With DFT (r2SCAN), we obtain for calcium indate (Fd-3m, no. 227) an electronic permittivity by r2SCAN of 3.71.

Calculations on Zn2GaGeSiAs5 (C222_1, no. 20) with DFT (r2SCAN) yield an electronic permittivity by r2SCAN of 11.93.